First-principles data

Crystal & Space group & System & Method & Remark & Result \\
\hline
AlN (aluminum nitride) & - & O_N–Li_Al center, charge 0, spin 1/2, about Cs symmetry, nucleus: Li with 3 N at 1.92 to 2.35 Å and 1 O at 2.03 Å, part of the defect, 2.35 Å from the atom with the most spin & PBEsol on HSE06 geometries & - & ⁷Li isotropic hyperfine coupling constant -3.67 MHz; ⁷Li dipolar hyperfine coupling T (A∥ = a_iso + 2T) 1.73 MHz; site spin magnetisation (Voronoi-cell integration) 0.024 electrons \\
HfSiO4 glass & - & reaction Si-O + CH3OH → Si-OCH3 + H-O of one molecule with one Si-O bond, for one 1.62 Å Si–O bond chosen for a low-energy transition state, attacked Si bonded to 4 O, leaving O bonded to 1 Si and 2 Hf at 93° and 171° to that bond & transition-state theory on r2SCAN+rVV10 & not checked against measurements; a learned potential made the glass; other bonds change too; may be several orders of magnitude too high; the search is unsure in glasses with a metal; the highest of 2 saddles; includes the molecule's move from another atom, where it may react more easily; the attacked bond doesn't fully break; a higher saddle may lie on the way; no tunnelling or back reaction & decadic logarithm of the rate coefficient in s⁻¹ for a molecule in the site neighbouring the bond at 25 °C -7.9 \\
α-Al2O3 & R-3c & Hf on Al's site next to interstitial O, charge +2, spin 1/2, about C1 symmetry, nucleus: Hf with 7 O at 1.98 to 2.45 Å, part of the defect, 2.45 Å from the atom with the most spin & r2SCAN on HSE06 geometries & the isotropic part lacks core polarization & ¹⁷⁷Hf Fermi contact hyperfine interaction -3.46 MHz; ¹⁷⁷Hf anisotropic hyperfine parameter b (A∥ = a + 2b) -0.35 MHz \\
gaseous Sn(hmds) & - & name: (bis(trimethylsilyl)amido)tin & binary-encounter-Bethe (BEB) theory on G0W0 levels//ωB97X-D3(BJ) & not checked against measurements & electron-impact TICS at 50 eV 32.9 Å²; electron-impact TICS at 70 eV 33.6 Å²; electron-impact TICS at 100 eV 31.8 Å²; electron-impact TICS at 200 eV 24.2 Å²; electron-impact TICS at 500 eV 13.7 Å²; electron-impact TICS at 1000 eV 8.20 Å² \\
otherwise hydrogen-terminated GaN(0001) 2×2 surface with nitrogen adatoms & - & reaction OH* + H* → H2O(g) (recombinative desorption) at an adatom and the nearest rest atom (N-H and Ga-OH), 1.05 nm² surface cell & RPBE//r2SCAN+rVV10 & r2SCAN+rVV10 missed its lab check on barriers; the saddle may be that of another motion & reaction barrier 2.44 eV \\
4H-silicon carbide & - & point defect Pd_Si, 4H polytype, charge +1, spin 1/2, on the hexagonal site of Si, about C3v symmetry, nucleus: Si with 4 C at 1.86 to 1.88 Å, 1.86 Å from the atom with the most spin, mean of 3 alike & PBEsol on HSE06 geometries & the isotropic part lacks core polarization & isotropic part of the ²⁹Si hyperfine tensor 10.8 MHz; anisotropic HF interaction constant b for ²⁹Si (defined by A∥ = a + 2b) -0.20 MHz \\
first transition state in the aqueous cleavage of the Si-O bond of Si(OH)2-O in the ring Si(OH)2O(SiH2O)2 (a cluster model of strained SiO2) by HF with H3PO4 & - & 3 further explicit waters, etchant at 1 mol/L, its parts already together, associative path; at this point: Si-F forms & B3LYP-D4/C-PCM & - & Si–O distance to the leaving group 1.645 Å; absolute value of the imaginary frequency 167 cm-1; length of the forming Si–F bond 2.249 Å; forming bond–leaving group bond angle 81 ° \\
zircon-type ZrSiO4 & - & V_O–F_O center, charge -1, atom: F with 2 Zr at 2.09 to 2.28 Å, 1 O at 2.42 Å and 1 Si at 2.42 Å, part of the defect & r2SCAN ΔSCF & such values missed their lab check, which had only other elements & F 1s core-level binding energy shift relative to substitutional F on the O site in charge state +1 -3.54 eV; initial-state contribution to the F 1s core-level shift relative to substitutional F on the O site in charge state +1 -2.82 eV; final-state contribution to the F 1s core-level shift relative to F on the O site in charge state +1 -0.72 eV \\
elementary step MoO2F2* → MoO2F* + F* on C2H5-covered Mo(110) with 3.6 preadsorbed C2H5 per nm² & - & surface cell area 1.12 nm² & rev-vdW-DF2 & this method missed its lab check on clean surfaces' barriers & energy barrier for the surface reaction from the adsorbed initial state 0.51 eV; transition-state energy referenced to the vapor-phase reactant -3.40 eV; difference in gas-referenced transition-state energy between the covered and clean surfaces (covered − clean) 0.20 eV \\
the gas-phase protolysis InHCl2 + H2 → InH2Cl + HCl & - & - & PBE0-D3(BJ)//ωB97X-D3(BJ) & - & reaction enthalpy ΔHr (298 K) 93.5 kJ mol⁻¹ \\
O vacancy decorated with 2 F atoms near the amorphous La2O3/amorphous SiO2 interface & - & in the amorphous La2O3, 0.5 Å away from interface 1 & DFT-r2SCAN & one site in one model; one charge is only metastable; the glass itself may hold the carrier; the same calculation in HSE06 missed its lab check & 0/-1 trap level above the valence band edge of amorphous La2O3 3.97 eV \\
α-Ga2O3 (R-3c) with Ge on 1.56% of the Ga sites (6.5×10²⁰ cm⁻³) & - & periodic array of neutral dopants, at the undoped r2SCAN lattice, no spin-orbit coupling & DFT-r2SCAN & not checked against measurements & no. of mobile electrons per dopant atom 1 \\
amorphous In-Ga-Zn oxide (In:Ga:Zn = 2:1:3) & - & O atom (bonded to 2 In, 1 Ga and 1 Zn; 3.16 Å from the defect) at an O vacancy (charge +2; the missing O was bonded to 3 In and 1 Zn; nearest metals In at 2.1 Å, In at 2.4 Å, In at 2.7 Å, Zn at 2.8 Å and Zn at 3.4 Å) & LAK on r2SCAN geometries & such values missed their lab check; a learned potential made the glass; includes a lasting rearrangement of the glass & oxygen-17 quadrupolar coupling C_Q 1.55 MHz \\
elementary step SiH2Cl2* → SiH2Cl* + Cl* on the Cl-precovered (8.7 per nm²) Si-terminated NiSi2(111) surface & - & surface cell area 1.15 nm² & r2SCAN+rVV10//rev-vdW-DF2 & not checked against measurements; the surface itself rearranges; the layer rearranges into a higher form than its reference, and a lower one may exist & energy change of the surface reaction, each species adsorbed on its own 1.83 eV \\
A-lanthanum oxide & - & point defect Co_La, total magnetic moment 3 μB for q = -1 and 2 μB for q = -2, metastable configuration at q = -2 & DFT-HSE06 & it has rearranged away from the named sites; one vibration describes it poorly; the host also self-traps holes; such values missed their lab check & PL band width W(0 K) for hole capture by the -2 state 0.39 eV \\
ruthenium substituted on a Si site at the CSL interface between C54-type TiSi2(001) and bilayer graphene & - & substituting for Si 3.7 Å from the interface plane, one solute atom per 0.59 nm², matched at 1:4 surface cells, rotated by 0.1°, graphene strained by -2.8% and -3.4%, with a the shortest axis and c the longest & r2SCAN+rVV10 & not checked against measurements; an idealized interface, with no sites tried inside the graphene & energy change on moving the solute from a substitutional site in bulk TiSi2 to the segregation site -0.79 eV \\
isolated W adatom at a close-packed step edge of Pt(100) & - & - & r2SCAN+rVV10 & the adatom is metastable, as it's lower once it enters or rearranges the surface & nearest-neighbor Pt distance at the step foot 2.45 Å; Bader charge at the foot of the step 1.26 e; size of the Hirshfeld local spin moment at the step foot 0.64 μ_B \\
Na2Si2O5 glass & - & over an ensemble of 5 cells of 108 atoms & r2SCAN+rVV10 & a learned potential made the glass & density 2.49 g/cm³ \\
the aqueous cleavage of the Si-N bond of Si(NH2)F2-N(SiH3)2 (a cluster model of silicon nitride) by OH⁻ with N(CH3)4⁺ & - & 3 further explicit waters, etchant at 1 mol/L, its parts already together, associative path & LC-ωPBE-D3(BJ)/SMD//B3LYP-D4 & this method missed its lab check & Gibbs free energy change at 25 °C on going from the separated reactants to transition state 4 (breaking of the Si-N bond) 6.4 kJ mol⁻¹; ΔG of the product complex vs. separated reactants (25 °C) -76.8 kJ mol⁻¹ \\
reaction ZrCpCl3(g) + 7/6 Si3H8(g) → ZrSi2(s) + CpH(g) + 3/2 SiCl2(g) + 25/6 H2(g) & - & - & optB88-vdW//rev-vdW-DF2 & this method missed its lab check, putting depositions too far uphill & E_elec(products) − E_elec(reactants) 3.10 eV; reaction Gibbs energy at 200 °C with all gaseous species at partial pressures of 1 bar 0.49 eV; reaction Gibbs energy at 300 °C with all gaseous species at partial pressures of 1 bar -0.01 eV; reaction Gibbs energy at 400 °C with all gaseous species at partial pressures of 1 bar -0.50 eV \\
tetragonal ZrO2 (P42/nmc) doped with carbon on 3.12% of the anion sites, charge-balanced by oxygen vacancies on 3.12% of the O sites & - & σ = 0, Zr32C2O60 supercell & HSE06 on r2SCAN+rVV10 geometries & not checked against measurements & highest occupied state relative to that of the ferroelectric Pca2_1 phase (anion alignment) -0.09 eV; conduction-band offset relative to the polar Pca21 phase (anion-aligned) 0.44 eV \\
Zn2SiO4 glass & - & reaction Si-O + CH3OH → Si-OCH3 + H-O of one molecule with one Si-O bond, at a representative 1.66 Å Si–O bond, with the attacked Si coordinated by 4 O, and the leaving O by 2 Si and 1 Zn at 120° and 121° to that bond & PBE0-D3(BJ) on r2SCAN+rVV10 geometries & a learned potential made the glass & calculated Γ-point band gap of the cell before the molecule is introduced 4.84 eV; calculated zone-center band gap of the supercell with the intact molecule next to the reaction site 4.74 eV; calculated Eg(Γ) of the product cell 4.82 eV \\
Zn4SeS3 & P-43m & vanadium-for-Zn substitution, atomically ordered alloy & r2SCAN with HSE06 band edges & this method missed its lab check & most positive stable charge 1 e; lowest thermodynamically stable charge state 0.00 e \\
GaAs(100)-(2×2), ending in As-S pairs & - & recoil ejection of Ga from the surface, kick along the outward normal to Ga, 3 Ga-As and 1 Ga-S bonds to the surface, 1.50 Å below the highest atom, 1.28 nm² cell at 0 K, one trajectory at 9.38 eV recoil & r2SCAN molecular dynamics & - & upward displacement of the Ga atom at 224.17 fs 6.54 Å \\
bixbyite indium oxide & Ia-3 & point defect Se_O, M_tot = 1 μ_B at q = +5, M_tot = 0 μ_B at q = +4 & r2SCAN + one-dimensional multiphonon theory with HSE06 coupling & it has rearranged away from the named sites; one charge is never the lowest (negative U); an unsure charge correction; one charge would lose its carrier to a band; from an extrapolated curve; other routes probably dominate; such values missed their lab check badly, and real capture can be far faster & direct MPE electron capture cross section at 300 K (initial charge +5) 2e-20 cm² \\
the intermediate in the aqueous cleavage of the Ge-Ge bond of GeH3-GeH3 (a cluster model of germanium) by NH2O⁻ & - & 3 further explicit waters, etchant at 1 mol/L, direct path with no adduct; at this point: with the bond broken and a new group on the center & ωB97M-V/SMD//B3LYP-D4 & - & partial charge on the central Ge from IAO population analysis 0.82 e; leaving-germanium IAO charge -0.42 e; Wiberg index of the Ge–O bond just formed 0.68 \\
dissociation of adsorbed H2 into 2 adsorbed H atoms on Ru(0001) at a F precoverage of 11.8 nm⁻² & - & surface cell area 1.02 nm² & optB88-vdW//rev-vdW-DF2 & the same calculation in rev-vdW-DF2 missed its lab check on clean surfaces' barriers & energy barrier for the surface reaction from the adsorbed initial state 0.74 eV; reverse activation energy relative to the separately adsorbed products 0.63 eV; transition-state energy referenced to the vapor-phase reactant 0.67 eV \\
the reaction H2* + Cl* → HCl* + H* on Al-terminated Ni2Al3(10-11) & - & - & harmonic transition-state theory on r2SCAN+rVV10//rev-vdW-DF2 & the same calculation in rev-vdW-DF2 missed its lab check on barriers & log10(kf/s⁻¹) at 200 °C, per site at unit coverages -5.1; log10(kf/s⁻¹) at 300 °C, per site at unit coverages -2.6; log10(kf/s⁻¹) at 400 °C, per site at unit coverages -0.8; log10(k_rev/s⁻¹) at 300 °C, per site at unit coverages 11.9 \\
bulk diffusion of Mo in Ir & - & - & DFT-PBEsol & the same calculation in r2SCAN missed its lab check & migration energy of the substitutional molybdenum–iridium vacancy complex 3.13 eV \\
the reactant complex of the gas-phase protolysis Ta((CH3)3CN)(N(CH3)2)3 + N2H4 → Ta((CH3)3CN)(N(CH3)2)2(NH2NH) + HN(CH3)2 & - & singlet & PW6B95-D3(BJ)//ωB97X-D3(BJ) & not checked against measurements & enthalpy at 298 K with respect to the infinitely separated reactants -39.5 kJ mol⁻¹ \\
a-InGaO (In:Ga = 2:1) & - & O atom (bonded to 1 In and 2 Ga; 2.78 Å from the defect) at an O vacancy holding two H (charge +2; as one H on metal and a hydroxyl; the missing O was bonded to 2 In and 2 Ga; nearest metals Ga at 1.9 Å, In at 2.2 Å, In at 2.3 Å, Ga at 3.3 Å and Ga at 3.5 Å) & DFT-r2SCAN & not checked against measurements; a learned potential made the glass; without the cell's charged background, about 0.2 eV higher per unit of positive charge; with the core hole its sign may differ & initial-state O 1s core-level binding energy shift relative to the O average in the defect-free film 0.32 eV; initial-state oxygen 1s core-electron binding energy minus that of the same atom without the defect 0.16 eV \\
the reaction cyclo[CCH2CHCHCH]* → cyclo[CCHCHCHCH]* + H* on Hf/N-terminated HfN(100) & - & - & harmonic transition-state theory on RPBE//rev-vdW-DF2 & - & lg(k_fwd/s⁻¹) at 200 °C 7.6; lg(k_fwd/s⁻¹) at 300 °C 8.6; lg(k_fwd/s⁻¹) at 400 °C 9.3; log10(k_rev/s⁻¹) at 300 °C, per site at unit coverages -2.1 \\